r²SCAN predicts that Au in the symmetric tilt Σ3(111)/[11̄0] GB of fcc Cu (substituting for Cu on the boundary plane, one solute atom per 0.66 nm²) (remark: this method missed its lab check) has a ΔE_seg (bulk Cu substitutional reference, negative = exothermic segregation) of 0.00 eV.